Simulation summary

- reaction Ru(PhEt)(chd)* → Ru(chd)* + PhEt* on Ru(0001), PhEt: ethylbenzene, chd: 1,3-cyclohexadiene: harmonic transition-state theory on RPBE//rev-vdW-DF2 (remark: the path may rise further; only an estimate, as no saddle converged; the reactant is unbound in this method, so this means little) log10 of the forward rate constant in s⁻¹ (200 °C) -3.2, log10 of the forward rate constant in s⁻¹ (300 °C) -0.3, log10 of the forward rate constant in s⁻¹ (400 °C) 1.8
- reaction Rh(EtCp)(chd)* + O* → Rh(cyclo[CH2CHCHCHCHCH])(EtCp)* + OH* on Rh(211), chd: 1,3-cyclohexadiene: harmonic transition-state theory on rev-vdW-DF2 (remark: this method missed its lab check on barriers; the barrier may be too low, as DFT didn't follow the whole path; a much lower path may exist) log10 of the forward rate constant in s⁻¹ (200 °C, per site at unit coverages) -5.8, log10 of the forward rate constant in s⁻¹ (300 °C, per site at unit coverages) -2.5, log10 of the forward rate constant in s⁻¹ (400 °C, per site at unit coverages) -0.2
- dissociation of adsorbed MoO2Br2 into adsorbed MoOBr2 and O on O-precovered Mo(110) (8.0 O atoms per nm²), 1.12 nm² cell: harmonic transition-state theory on optB88-vdW//rev-vdW-DF2 (remark: the same calculation in rev-vdW-DF2 missed its lab check on clean surfaces' barriers; the layer rearranges into a higher form than its reference, and a lower one may exist; it may split as it lands; the barrier may be far too high, as the path may not begin at the reactant's lowest pose; the saddle has no imaginary mode on a rigid slab) log10 of the forward rate constant in s⁻¹ (200 °C) 7.7, log10 of the forward rate constant in s⁻¹ (300 °C) 8.6, log10 of the forward rate constant in s⁻¹ (400 °C) 9.2
- reaction Ir(Me-amd)* + H* → Ir* + HMe-amd* on Ir(111), HMe-amd: N,N'-dimethylacetamidine, Me-amd: N,N'-dimethylacetamidinate: harmonic transition-state theory on rev-vdW-DF2 (remark: this method missed its lab check on barriers; the saddle is only one stage's, and another may be higher; DFT didn't follow the whole path) log10 of the forward rate constant in s⁻¹ (200 °C, per site at unit coverages) -2.9, log10 of the forward rate constant in s⁻¹ (300 °C, per site at unit coverages) -0.5, log10 of the forward rate constant in s⁻¹ (400 °C, per site at unit coverages) 1.2, log10 of the backward rate constant in s⁻¹ (300 °C, per site at unit coverages) 7.2
- dissociation of adsorbed SiH2Cl into adsorbed SiHCl and H on the Ni/Si-terminated NiSi(111) surface: harmonic transition-state theory on r²SCAN+rVV10//rev-vdW-DF2 (remark: the same calculation in rev-vdW-DF2 missed its lab check on barriers) log10 of the forward rate constant in s⁻¹ (200 °C) 9.3, log10 of the forward rate constant in s⁻¹ (300 °C) 9.8, log10 of the forward rate constant in s⁻¹ (400 °C) 10.3, log10 of the backward rate constant in s⁻¹ (300 °C, per site at unit coverages) 4.8
- surface reaction CH3NCH_ads → CH3N_ads + CH_ads over W(110): harmonic transition-state theory on rev-vdW-DF2 (remark: this method missed its lab check on barriers) log10 of the forward rate constant in s⁻¹ (200 °C) 7.1, log10 of the forward rate constant in s⁻¹ (300 °C) 8.2, log10 of the forward rate constant in s⁻¹ (400 °C) 8.9, log10 of the backward rate constant in s⁻¹ (300 °C, per site at unit coverages) -3.7
- formation of SiF2* and an adsorbed chlorine atom from SiClF2* on silicon-terminated C49-type TiSi2(021) (Miller indices for a < c < b): harmonic transition-state theory on r²SCAN+rVV10//rev-vdW-DF2 (remark: the same calculation in rev-vdW-DF2 missed its lab check on barriers; no saddle was found on the path) log10 of the forward rate constant in s⁻¹ (200 °C) 7.7, log10 of the forward rate constant in s⁻¹ (300 °C) 8.8, log10 of the forward rate constant in s⁻¹ (400 °C) 9.5, log10 of the backward rate constant in s⁻¹ (300 °C, per site at unit coverages) 4.6